Simulation summary

WC run on tetragonal PbSeSnTe (P4/mmm, tetragonal), biaxially strained by +2.4% in the (001) plane finished: E_strain = 14.69 meV per atom, mean in-plane stress (negative in compression) = 3.001 GPa
DFT (PBE) run on KMgSb (P4/nmm), -1% biaxial strain in the (001) plane finished: E_strain = 1.065 meV per atom, mean in-plane stress (negative in compression) = -0.523 GPa
MACE-MPA-0 (machine-learned potential) run on delta2-MoN, uniaxial [0001] strain of -0.5% finished: E_strain = 0.205 meV per atom, longitudinal stress in uniaxial tension (+) or compression (−) = -1.279 GPa
DFT (PBEsol) run on Sc2AlGaN4 (P3m1), -2.4% uniaxial strain along [1-100] finished: E_strain = 3.957 meV per atom, longitudinal stress in uniaxial tension (+) or compression (−) = -4.176 GPa
MACE-MPA-0 (machine-learned potential) run on MgCd2 (C2/m), +2% biaxial strain in the (001) plane finished: E_strain = 2.774 meV per atom, mean in-plane stress (negative in compression) = 0.976 GPa
rigid-ion Morse (force field) run on ZrGeO4 (Cmmm), +3% uniaxial strain along [100] finished: E_strain = 10.37 meV per atom, longitudinal stress in uniaxial tension (+) or compression (−) = 9.850 GPa
LDA (VWN) run on Mn2FeCo (P4/mmm), +2% uniaxial strain along [001], other dimensions held (remark: doubtful: it includes the strain energy of another functional's geometry) finished: E_strain = 16.56 meV per atom
r²SCAN+D4 run on rhombohedral GaLaO₃ (R3̄c, rhombohedral), +1.5% axial strain along [0001] at fixed cross-section finished: E_strain = 2.703 meV per atom, longitudinal stress in uniaxial tension (+) or compression (−) = 4.866 GPa
MACE-MPA-0 (machine-learned potential) run on orthorhombic Al₄Tb (Imma, orthorhombic), biaxially strained by -3% in the (001) plane finished: E_strain = 16.53 meV per atom, mean in-plane stress (negative in compression) = -4.823 GPa
CHGNet 0.3.0 (machine-learned potential) run on CsLaNF (R3m), +3% uniaxial strain along [11-20], other dimensions held finished: E_strain = 4.857 meV per atom, longitudinal stress in uniaxial tension (+) or compression (−) = 1.925 GPa
PET-OMAD-S (machine-learned potential) run on orthorhombic Ga₅TiV (Pmc2₁, orthorhombic), biaxially strained by +2% in the (010) plane finished: E_strain = 8.042 meV per atom, mean in-plane stress (negative in compression) = 4.053 GPa
PET-OMat-S (machine-learned potential) run on monoclinic GaInO₃ (C2/m, monoclinic), biaxially strained by +1.5% in the (010) plane finished: E_strain = 4.312 meV per atom, mean in-plane stress (negative in compression) = 3.545 GPa
r2SCAN meta-GGA run on In4Al2P3Sb3 (P3m1), +2.25% uniaxial strain along [0001], other dimensions held finished: E_strain = 5.148 meV per atom, longitudinal stress in uniaxial tension (+) or compression (−) = 2.491 GPa
DFT-LDA run on orthorhombic SSeSn₂ (Pmn2₁, orthorhombic), biaxially strained by -1% in the (010) plane finished: E_strain = 1.484 meV per atom, mean in-plane stress (negative in compression) = -1.006 GPa
PET-OMat-S (machine-learned potential) run on ZnS (P63mc), +1% biaxial strain in the (0001) plane finished: E_strain = 1.852 meV per atom, mean in-plane stress (negative in compression) = 1.444 GPa
MACE-MPA-0 (machine-learned potential) run on cubic BaF₂, biaxially strained by -3% in the (110) plane finished: E_strain = 10.63 meV per atom, mean in-plane stress (negative in compression) = -2.778 GPa
SevenNet-0 (machine-learned potential) run on Ti3Co3Ge2Si (P-6), -2% biaxial strain in the (0001) plane finished: E_strain = 5.942 meV per atom, mean in-plane stress (negative in compression) = -3.725 GPa
MACE-MPA-0 (machine-learned potential) run on WC-type NNb, (0001) plane strained biaxially by -2.4%, remaining dimensions unchanged finished: E_strain = 39.15 meV per atom, mean in-plane stress (negative in compression) = -25.40 GPa
MACE-MPA-0 (machine-learned potential) run on trigonal Be₂NbSi₂Y (P3̄m1, trigonal), (0001) plane strained biaxially by +2%, remaining dimensions unchanged finished: E_strain = 11.56 meV per atom, mean in-plane stress (negative in compression) = 5.912 GPa
PET-MAD-S 1.6 (machine-learned potential) run on Sc2AlN3 (P-3m1), +2% uniaxial strain along [11-20], other dimensions held finished: E_strain = 5.445 meV per atom, longitudinal stress in uniaxial tension (+) or compression (−) = 8.333 GPa
MEAM (force field) run on monoclinic CoFe₂Mn₂ (Cm, monoclinic), biaxially strained by +1.2% in the (001) plane finished: E_strain = 1.911 meV per atom, mean in-plane stress (negative in compression) = 2.067 GPa
DFT (PBE) run on BaSrHf2O6 (P4/mmm), +1.6% biaxial strain in the (001) plane, other dimensions held finished: E_strain = 8.383 meV per atom, mean in-plane stress (negative in compression) = 5.889 GPa
MACE-MPA-0 (machine-learned potential) run on monoclinic Cd₃S₄Zn (Cm, monoclinic), uniaxial [100] strain of +2.4% finished: E_strain = 2.334 meV per atom, longitudinal stress in uniaxial tension (+) or compression (−) = 1.294 GPa
PET-OMat-S (machine-learned potential) run on MgZn2O3 (Cm), +2.4% uniaxial strain along [100], other dimensions held finished: E_strain = 3.935 meV per atom, longitudinal stress in uniaxial tension (+) or compression (−) = 4.207 GPa
r2SCAN meta-GGA run on tetragonal Ge₉Si (I4̄m2, tetragonal), biaxially strained by -1.2% in the (001) plane finished: E_strain = 3.273 meV per atom, mean in-plane stress (negative in compression) = -1.218 GPa
MACE-MPA-0+D3(BJ) (machine-learned potential) run on tetragonal SSiZr (P4/nmm, tetragonal), biaxially strained by -2.4% in the (001) plane finished: E_strain = 22.08 meV per atom, mean in-plane stress (negative in compression) = -9.280 GPa
r²SCAN+rVV10 run on 1T-HfSe2 (P-3m1), -0.75% biaxial strain in the (0001) plane finished: E_strain = 1.426 meV per atom, mean in-plane stress (negative in compression) = -1.156 GPa
r²SCAN+D3(BJ) run on rhombohedral BiSb₃Se₃Te₃ (R3m, rhombohedral), biaxially strained by -0.75% in the (001) plane finished: E_strain = 0.933 meV per atom, mean in-plane stress (negative in compression) = -0.651 GPa
PW91 run on CuAu-ordered AsGa₂Sb, biaxially strained by +0.75% in the (100) plane finished: E_strain = 1.098 meV per atom, mean in-plane stress (negative in compression) = 0.844 GPa
rev-vdW-DF2 run on rhombohedral Sb₂SnTe₄ (R3̄m, rhombohedral), biaxially strained by +0.8% in the (0001) plane finished: E_strain = 0.802 meV per atom, mean in-plane stress (negative in compression) = 0.497 GPa
DFT-LDA run on GeSSe, two-dimensional crystal, biaxial strain ε∥ = +1.5% finished: E_strain = 5.536 meV per atom, average in-plane stress σ2D (+ tensile, − compressive) = 1.658 N/m
DFT (PBEsol) run on orthorhombic AlLaO₃ (Imma, orthorhombic), biaxially strained by -1% in the (001) plane finished: E_strain = 2.994 meV per atom, mean in-plane stress (negative in compression) = -4.455 GPa